Compound & Symmetry & Method & Result \\
\hline
NaCrCl4 & C2/c & r2SCAN+U+rVV10 & closest Cr–Cl contact distance 2.31 Å; closest Na–Cl contact distance 2.68 Å \\
AcFeTcO6 & P312 & r2SCAN+U & conduction-band density-of-states effective mass 5.9 m_e; CB effective density of states at 300 K 3.6e+20 cm^-3; CB1–CB2 separation within the CBM spin channel 0.14 eV; hole effective mass 4.7 m_e; m_dh* 6.5 m_e; effective valence band density of states (300 K) 4.2e+20 cm^-3 \\
YPt6In & P4/mmm & r2SCAN & E_form -0.75 eV/atom \\
WTeBr9 & P21/m & r2SCAN+U+rVV10 & average net Bader charge per W atom 1.98 e; average net Bader charge per Te atom 1.42 e; average net Bader charge per Br atom -0.38 e \\
CaPt2Al & P63/mmc & r2SCAN & closest Pt–Al contact distance 2.57 Å; closest Ca–Pt contact distance 3.03 Å \\
RbNaSO4 & P21/m & r2SCAN & hole effective mass along a 2.9 m_e; effective hole mass parallel to b 4.0 m_e \\
NaTlMnBr4 & P21/m & r2SCAN+U+rVV10 shifted to the HSE06 gap & refractive index n (λ → ∞) 1.91; optical permittivity ε_opt 3.65; refractive index n (λ = 589 nm) 1.97; double refraction at long wavelengths 0.079; optical anisotropy Δn (589 nm) 0.091; Abbe value 22 \\
huntite-type HoAl3(BO3)4 & - & r2SCAN & average net Bader charge per Ho atom 2.28 e; average net Bader charge per Al atom 2.61 e; average net Bader charge per B atom 2.43 e; average net Bader charge per O atom -1.65 e \\
BaPd2GaSn & P4/nmm & r2SCAN & DOS at E_F 0.61 per eV per atom \\
ScHf4S8 & R-3m & r2SCAN & absorption cross section per unit volume of a small sphere in water from 400 to 700 nm 8.1 μm²/μm³; absorption cross section per unit volume of a small sphere in water from 700 to 1350 nm 20 μm²/μm³ \\
Sr4Au3Al & Pmm2 & r2SCAN & average volume per atom 30.4 Å³/atom \\
Ba2CrPuO6 & Fm-3m & r2SCAN+U & mean Ba Bader volume 21.9 Å^3; mean Cr Bader volume 7.8 Å^3; mean Pu Bader volume 13.9 Å^3; mean O Bader volume 12.8 Å^3 \\
cubic SmH2 & - & r2SCAN & ħω_p 4.50 eV; root-mean-square Fermi velocity 6.52 ×10⁵ m/s; resistivity–mean free path product (ρλ) 16.0 ×10⁻¹⁶ Ω m² \\
NiAuAl4 & P4/mmm & r2SCAN & lightness in the CIE L*a*b* color space 72; color coordinate a* 33; yellowness (b*) 6; C* value in CIELAB color space 33 \\
C14H8Br2F2O2 & P21/c & r2SCAN+rVV10 & CBM effective mass 3.50 m_e \\
SrAlP & Pnma & r2SCAN & DOS at E_F 0.050 per eV per atom \\
Sr2CdUO6 & P21/c & r2SCAN & bulk modulus 117 GPa \\
C18H20N4 & P-1 & r2SCAN+rVV10 shifted to the HSE06 gap & direct optical absorption onset E_onset at 1 μm⁻¹ 4.56 eV; theoretical optical absorption onset relative to E_g 0.39 eV; direct optical absorption onset E_onset at 10 μm⁻¹ 4.65 eV; absorption coefficient at 589 nm from direct transitions 0.00 per μm; maximum theoretical PV efficiency for a 0.5-micrometer-thick absorber (direct absorption only) 0.0 % \\
BaPdGaGe2 & I-4m2 & r2SCAN & DOS at E_F 0.30 per eV per atom \\
BaCa2Mg2 & P4/mbm & r2SCAN & closest Ca–Mg contact distance 3.43 Å; Ba–Ba nearest-neighbor distance 3.75 Å \\
Ca2BiIrO6 & P21/c & r2SCAN & maximum spin moment within an atomic sphere 0.75 Bohr magnetons; mean spin-splitting energy over the uppermost 1 eV of the occupied bands 0.060 eV; average spin splitting within 1 eV above the conduction band minimum 0.059 eV; maximum spin polarisation of the current 31 %; total energy of the lowest non-AM ordering minus that of the lowest AM ordering 13 meV per magnetic atom \\
La3Cu4Sb4O2 & I4/mmm & r2SCAN & DOS at E_F 0.24 per eV per atom \\
Ba2Pd3Cu & R-3m & r2SCAN & Pd NQCC (absolute value) 209 MHz; highest Pd NQR frequency 59.4 MHz; V_zz at the Cu nucleus -5.73 ×10²¹ V/m²; η_Q(Cu) 0.00; Cu NQCC (absolute value) 30.5 MHz; highest Cu NQR frequency 15.2 MHz \\
HfAuGa & F-43m & r2SCAN with spin–orbit coupling & Δ_SO 0.55 eV; valence-band spin-splitting energy 46 meV; conduction-electron spin splitting 0.00 meV; spin-splitting parameter α of the conduction band 0.11 eV Å \\